DFT results

Zr2Fe2In (Cmmm, no. 65) by DFT (r2SCAN) (remark: the magnetic order is undecided) → largest atomic moment 2.26 μB, magnetisation 0.00 T, size of the spin polarisation at Fermi level 0.00 %, lead of parallel spins over the best other order 0.0 meV per magnetic atom
La4Mn8GeSi3C4 (Pmm2, no. 25) by DFT (r2SCAN) → largest atomic moment 2.93 μB, magnetisation 0.00 T, size of the spin polarisation at Fermi level 6 %, lead of parallel spins over the best other order -140.7 meV per magnetic atom
MgCo2O3 (Cmc21, no. 36) by r2SCAN+U → largest atomic moment 2.47 μB, magnetisation 0.00 T, lead of parallel spins over the best other order -39 meV per magnetic atom
Mg2WFe (F-43m, no. 216) by DFT (r2SCAN) → largest atomic moment 2.39 μB, magnetisation 0.00 T, size of the spin polarisation at Fermi level 0.00 %
Ni2OH2 (P1, no. 1) by r2SCAN+rVV10 (remark: the magnetic order is undecided) → largest atomic moment 0.88 μB, magnetisation 0.34 T, size of the spin polarisation at Fermi level 72 %, lead of parallel spins over the best other order 0.0 meV per magnetic atom
Sr2MoOS3 (Pca21) by DFT (r2SCAN) → largest atomic moment 1.30 μB, magnetisation 0.00 T, lead of parallel spins over the best other order -56 meV per magnetic atom
Ba2V5Sb5 (I4/m, no. 87) by DFT (r2SCAN) (remark: the magnetic order is undecided) → largest atomic moment 2.51 μB, magnetisation 0.00 T, size of the spin polarisation at Fermi level 0.00 %, lead of parallel spins over the best other order -3 meV per magnetic atom
Fe11Ni9Si12 (Amm2) by DFT (r2SCAN) → largest atomic moment 2.39 μB, magnetisation 0.00 T, size of the spin polarisation at Fermi level 0.00 %, lead of parallel spins over the best other order -24 meV per magnetic atom
iron monoselenide (FeSe) (I-4m2, no. 119) by r2SCAN+rVV10 → largest atomic moment 3.21 μB, magnetisation 0.00 T, lead of parallel spins over the best other order -288 meV per magnetic atom
SnNb2O5 (P21/c) by r2SCAN+rVV10 (remark: the magnetic order is undecided) → largest atomic moment 0.11 μB, magnetisation 0.02 T, size of the spin polarisation at Fermi level 46 %
CuHf2O5 (Pnma, no. 62) by DFT (r2SCAN) → largest atomic moment 0.68 μB, magnetisation 0.00 T, lead of parallel spins over the best other order -4 meV per magnetic atom
GeNbO4 (R-3m, no. 166) by DFT (r2SCAN) (remark: the magnetic order is undecided) → largest atomic moment 0.36 μB, magnetisation 0.00 T, size of the spin polarisation at Fermi level 0.00 %, lead of parallel spins over the best other order -3 meV per magnetic atom
MnInSi (P4/nmm) by DFT (r2SCAN) → largest atomic moment 3.15 μB, magnetisation 0.00 T, size of the spin polarisation at Fermi level 0.00 %, lead of parallel spins over the best other order -22 meV per magnetic atom
Mn2CoZn (P4/nmm, no. 129) by DFT (r2SCAN) → largest atomic moment 3.56 μB, magnetisation 0.00 T, size of the spin polarisation at Fermi level 0.00 %, lead of parallel spins over the best other order -93 meV per magnetic atom
Na2Mn2GeTe5 (Pnma) by DFT (r2SCAN) → largest atomic moment 4.29 μB, magnetisation 0.00 T, lead of parallel spins over the best other order -109.1 meV per magnetic atom
molybdenum trichloride oxide (MoOCl3) (P-421m, no. 113) by r2SCAN+U+rVV10 (remark: the magnetic order is undecided) → largest atomic moment 0.42 μB, magnetisation 0.00 T, lead of parallel spins over the best other order 0.0 meV per magnetic atom
SrCaRe2O6 (Pmc21) by hybrid DFT (HSE06) → largest atomic moment 1.31 μB, magnetisation 0.00 T, lead of parallel spins over the best other order -356 meV per magnetic atom
Nb2VO7 (Cc, no. 9) by r2SCAN+U+rVV10 (remark: the magnetic order is undecided) → largest atomic moment 0.78 μB, magnetisation 0.10 T, lead of parallel spins over the best other order 0.0 meV per magnetic atom
NbV7Te8 (P-3m1, no. 164) by r2SCAN+rVV10 → largest atomic moment 2.54 μB, magnetisation 0.00 T, lead of parallel spins over the best other order -171 meV per magnetic atom
LaTiRuO6 (P312) by r2SCAN+U → largest atomic moment 1.60 μB, magnetisation 0.00 T, lead of parallel spins over the best other order -8 meV per magnetic atom
Mn3NiSi (P213, no. 198) by DFT (r2SCAN) → largest atomic moment 3.55 μB, magnetisation 0.00 T, size of the spin polarisation at Fermi level 0.00 %, lead of parallel spins over the best other order -66 meV per magnetic atom
NbCo3P2 (Pmmn, no. 59) by r2SCAN+rVV10 → largest atomic moment 1.38 μB, magnetisation 0.26 T, size of the spin polarisation at Fermi level 44 %, lead of parallel spins over the best other order 5 meV per magnetic atom
CuTaF8 (P21212) by r2SCAN+rVV10 → largest atomic moment 1.16 μB, magnetisation 0.00 T, lead of parallel spins over the best other order -114 meV per magnetic atom
HfTiSe3 (C2/m, no. 12) by r2SCAN+rVV10 → largest atomic moment 1.16 μB, magnetisation 0.00 T, size of the spin polarisation at Fermi level 57 %, lead of parallel spins over the best other order -20 meV per magnetic atom